Computed values

transition-state theory on HSE06-D3(BJ)//r²SCAN+rVV10 predicts that the reaction SiH4(g) + Cl* → H* + SiH3Cl(g) (exchange with a surface group; the two bonds swap partners) at a surface Si atom on chlorine-terminated Si(110) surface (1.25 nm² surface cell) (remark: not checked against measurements; includes the strain of a crowded layer) has a log10 of the rate of crossing the barrier in s⁻¹ (from the gas at 1 Torr, per free site, 400 °C) of -13.4, a log10 of the rate of crossing the barrier in s⁻¹ (from the gas at 1 Torr, per free site, 600 °C) of -9.7, a log10 of the rate of crossing the barrier in s⁻¹ (from the gas at 1 Torr, per free site, 800 °C) of -7.4, a log10 of the rate of crossing the barrier in s⁻¹ (from the gas at 1 Torr, per free site, 1000 °C) of -5.8 and a log10 of the rate constant of crossing the barrier in s⁻¹ (from the adsorbed state, 400 °C) of -6.5.
transition-state theory on rev-vdW-DF2//r²SCAN+rVV10 gives the etch step (*O)Si(OH)3 + H2O(g) → *OH + Si(OH)4(g) (H2O breaking the last Si-O back bond; once the site has reacted with 2 H2O) on OH-functionalized amorphous SiO2 at 4.1 OH/nm² (reacting Si initially has O nearest neighbors at 1.61, 1.61, 1.63 and 1.65 Å and loses its bond to the one at 1.63 Å, 1.45 nm² cell) (remark: r2SCAN+rVV10 missed its lab check on barriers; one patch of a glass that a learned potential made; one site of one small amorphous model; the surface is metastable, as it has a lower form) a log10 of the rate of crossing the barrier in s⁻¹ (from the gas at 1 Torr, per free site, 250 °C) of -6.3, a log10 of the rate of crossing the barrier in s⁻¹ (from the gas at 1 Torr, per free site, 600 °C) of -2.9, a log10 of the rate constant of crossing the barrier in s⁻¹ (from the adsorbed state, 25 °C) of -13.2, a log10 of the rate constant of crossing the barrier in s⁻¹ (from the adsorbed state, 250 °C) of -2.5 and a log10 of the rate constant of crossing the barrier in s⁻¹ (from the adsorbed state, 600 °C) of 3.1.